First-principles data

- hafnium vanadium selenide HfVSe$_{4}$ (space group P2/m, #10), sheet, 2-layer: PBE+D3(BJ) ⟨d$_{NN}$⟩ 2.550 angstrom, distance between the outermost atomic planes 9.229 angstrom, average spacing between neighboring layers 5.982 angstrom
- LaMn2Si2 (space group I4/mmm), (101) surface, 3.8 Å film: PBE ⟨d$_{NN}$⟩ 2.497 angstrom, film thickness (nucleus to nucleus) 2.796 angstrom, smallest interatomic separation 2.347 angstrom
- TaNb2C3 (space group Immm), (001) surface, 4.8 Å film: PBE ⟨d$_{NN}$⟩ 2.179 angstrom, film thickness (nucleus to nucleus) 3.158 angstrom, smallest interatomic separation 2.122 angstrom
- ordered Hf$_{0.5}$Zr$_{0.5}$N (110) surface (space group P4/mmm, #123), 9.0 Å thick: PBEsol ⟨d$_{NN}$⟩ 2.197 angstrom, film thickness (nucleus to nucleus) 6.944 angstrom, smallest interatomic separation 2.118 angstrom
- intermetallic RuAg$_{2}$ (111) surface (space group Fm$\bar{3}$m, #225), 3.6 Å thick: PBE ⟨d$_{NN}$⟩ 2.629 angstrom, film thickness (nucleus to nucleus) 1.349 angstrom, smallest interatomic separation 2.629 angstrom
- Bi$_{2}$SSe$_{2}$ (space group R$\bar{3}$m, #166), sheet, layer number N = 1: PBE+D3(BJ) ⟨d$_{NN}$⟩ 2.873 angstrom, distance between the outermost atomic planes 6.858 angstrom, a-axis lattice constant 4.073 angstrom
- Pt2Mo-type MoNi$_{2}$ (001) surface, 3.8 Å thick: PBEsol ⟨d$_{NN}$⟩ 2.542 angstrom, film thickness (nucleus to nucleus) 2.534 angstrom, smallest interatomic separation 2.534 angstrom
- lithium niobite (LiNbO$_{2}$), (11$\bar{2}$0)-oriented surface, 5.8 Å thick: PBEsol ⟨d$_{NN}$⟩ 1.963 angstrom, film thickness (nucleus to nucleus) 4.253 angstrom, smallest interatomic separation 1.945 angstrom
- BiCGaS (space group R3m, #160), sheet, 2-layer: PBE+D3(BJ) ⟨d$_{NN}$⟩ 2.139 angstrom, distance between the outermost atomic planes 12.09 angstrom, average spacing between neighboring layers 8.021 angstrom
- CaZrS3 (space group Pnma), (010) surface, 7.4 Å film: PBEsol ⟨d$_{NN}$⟩ 2.518 angstrom, film thickness (nucleus to nucleus) 6.091 angstrom, smallest interatomic separation 2.423 angstrom
- rutile TiO2 (space group P42/mnm), (100) surface, 7.0 Å film: PBE ⟨d$_{NN}$⟩ 1.885 angstrom, film thickness (nucleus to nucleus) 6.537 angstrom, smallest interatomic separation 1.856 angstrom
- vanadium sulfide VS$_{2}$ (space group P4$_{2}$/mnm, #136), (100)-oriented surface, 17.0 Å thick: PBEsol ⟨d$_{NN}$⟩ 2.246 angstrom, film thickness (nucleus to nucleus) 16.76 angstrom, smallest interatomic separation 2.179 angstrom
- BrGe$_{2}$N (space group Pmn2$_{1}$, #31), sheet, 2-layer: rVV10 ⟨d$_{NN}$⟩ 2.200 angstrom, distance between the outermost atomic planes 18.82 angstrom, average spacing between neighboring layers 10.71 angstrom
- TiMoAlC (space group P-3m1), (11-20) surface, 7.6 Å film: PBEsol ⟨d$_{NN}$⟩ 2.202 angstrom, film thickness (nucleus to nucleus) 6.229 angstrom, smallest interatomic separation 1.997 angstrom
- palladium nickel silicide PdNiSi$_{2}$ (space group Pmn2$_{1}$, #31), (010)-oriented surface, 10.7 Å thick: PBEsol ⟨d$_{NN}$⟩ 2.330 angstrom, film thickness (nucleus to nucleus) 9.506 angstrom, smallest interatomic separation 2.249 angstrom
- AgBiO2 (space group Pmc21), (110) surface, 7.0 Å film: PBE ⟨d$_{NN}$⟩ 2.113 angstrom, film thickness (nucleus to nucleus) 7.062 angstrom, smallest interatomic separation 2.069 angstrom